monoclinic AgRb2Se8U3 in Cm
functional: r2SCAN+rVV10
net magnetization: 0.36 Bohr magnetons per atom

Ag2Cu4F9 in C2/c
functional: r2SCAN
net magnetization: 0.20 Bohr magnetons per atom